DFT results

formula & symmetry & theory & remark & formation energy [eV/atom] \\
\hline
HfTi2Ta2N5 & R-3m & DFT-HSE06 & - & -1.4 \\
trigonal GeSn$_{8}$C$_{3}$ & P3m1 & DFT-HSE06 & doubtful: it includes the strain energy of another functional's geometry & 0.7 \\
Al2SiO & I-42d & RPA@r2SCAN & - & -1.0 \\
tetragonal CaTa$_{7}$O$_{9}$ & P4/mmm & DFT (LDA) & doubtful: it includes the strain energy of another functional's geometry & -2.6 \\
trigonal ordered MgS$_{0.5}$Se$_{0.5}$ & P3m1 & DFT (LDA) & doubtful: it includes the strain energy of another functional's geometry & -1.4 \\
monoclinic ordered TiS$_{1.5}$Se$_{0.5}$ & Pm & rev-vdW-DF2 & - & -1.4 \\
Al5Sn3 & P4/mmm & DFT-r2SCAN & - & 0.3 \\
monoclinic Ge$_{2}$BiSbS$_{6}$ & Cm & DFT-PBEsol & - & -0.3 \\
orthorhombic La$_{2}$CuO$_{4}$ & Cmce & SevenNet-0 (machine-learned potential) & - & -2.6 \\
Cd8S5Se2Te & P3m1 & rMS-RPBEl & doubtful: it includes the strain energy of another functional's geometry & -0.5 \\
tetragonal La$_{2}$FeGaC & P4/mmm & PET-OMat-S (machine-learned potential) & - & -0.3 \\
orthorhombic ScRhSi & Pnma & DFT-HSE06 & - & -1.3 \\
tetragonal Fe$_{4}$IrMnSi$_{2}$ & P$\bar{4}$m2 & DFT-PBEsol & - & -0.4 \\
rhombohedral Au$_{3}$AgIn$_{4}$ & R3 & DFT-PBEsol & - & -0.2 \\
hexagonal CaZnSi & P$\bar{6}$m2 & RPA@r2SCAN & doubtful: it includes the strain energy of another functional's geometry & -0.4 \\
ZrNi2Cu & I4/mmm & MS0 & - & -0.3 \\
tetragonal ordered PtIn$_{0.75}$Ga$_{0.25}$ & I4/mmm & PET-OMAD-S (machine-learned potential) & - & -0.4 \\
KRb2Ag3BiSb & R3m & DFT-HSE06 & - & -0.3 \\
orthorhombic Y$_{2}$Sc$_{2}$BiSe$_{3}$ & Cmmm & DFT-HSE06 & - & -1.6 \\
trigonal Hf$_{2}$ZrSe$_{5}$Te & P3m1 & rMS-RPBEl & doubtful: it includes the strain energy of another functional's geometry & -1.2 \\
cubic Cr$_{7}$Sn & Pm$\bar{3}$ & DFT-PBEsol & - & 0.2 \\
KRb3Li4Te4 & P-1 & DFT-PBEsol & - & -1.1 \\
orthorhombic Au$_{6}$AgAl$_{2}$ & Fmmm & DFT-PBEsol & - & -0.2 \\
Rb2KCu3As2 & R-3m & MACE-MPA-0 (machine-learned potential) & - & -0.3 \\
monoclinic Au$_{3}$AsSeS$_{2}$ & Cm & rev-vdW-DF2 & - & 0.0 \\
rhombohedral ordered Cd$_{0.4}$Hg$_{0.6}$S & R3m & DFT-r2SCAN & - & -0.4 \\
In2ScAl5N8 & Cm & r2SCAN+D3(BJ)-ATM & doubtful: it includes the strain energy of another functional's geometry & -1.2 \\
rhombohedral FeZnGe$_{2}$O$_{6}$ & R3 & DFT-PBEsol & - & -1.5 \\
cubic ZnRh$_{7}$ & Fm$\bar{3}$m & DFT-r2SCAN & - & -0.1 \\
hexagonal Sc$_{4}$ZnC$_{2}$Pb & P$\bar{6}$m2 & DFT-HSE06 & - & -0.6 \\
Mg4La4CdAg3In4 & P-43m & DFT-HSE06 & - & -0.4 \\
orthorhombic V$_{5}$AuC$_{2}$ & Immm & DFT-r2SCAN & - & -0.4 \\